compound; system; theory; remark; core-level In 3d5/2 binding energy (from the vacuum level of the adsorbate-free surface, calibrated to one measured line) [eV]
bare In0.5Ga0.5As(110); "surface In atom (bonded to 2 As, and to F and Cl of the adsorbate; 0.7 Å below the adsorbate-free surface's top heavy atom) beside reacted ClF3 (split into Cl (on As and In), F (on Ga), F (on In) and F (on Ga and In)), coverage 0.69 per nm²"; PBEsol ΔSCF on r2SCAN+rVV10 geometries; "its lab check passed, but had no case like this; the alloy is an ordered stand-in; its calibration, in a metal, may not carry over; other products may be lower"; 449.42
bare InAs(110); "surface In atom (bonded to 3 As, and to Cl of the adsorbate; 0.3 Å below the adsorbate-free surface's top heavy atom) beside the adsorbed product of the step MoO2Cl2 → MoO2Cl* + Cl*, coverage 0.64 per nm²"; HSE06 ΔSCF on r2SCAN+rVV10 geometries; "its lab check passed, but had no case like this; its calibration, in a metal, may not carry over; the product may have lower forms"; 449.19
surface-hydroxylated m-HfO2(-111) (2.3 OH_t and 2.3 OH_br per nm²); In atom (bonded to 3 Cl, and to 2 O of the surface) of intact adsorbed InCl3, coverage 0.76 × 10¹⁴ cm⁻²; r2SCAN ΔSCF on r2SCAN+rVV10 geometries; "its lab check passed, but had no case like this; its calibration, in a metal, may not carry over"; 450.35
bare bixbyite In2O3(111); "surface In atom (bonded to 5 O, and to O of the adsorbate; 1.1 Å below the adsorbate-free surface's top heavy atom) beside intact adsorbed MoO2Cl2, coverage 0.56 per nm²"; PBEsol ΔSCF on r2SCAN+rVV10 geometries; "its lab check passed, but had no case like this; its calibration, in a metal, may not carry over; at best metastable, as a reacted form is lower"; 449.78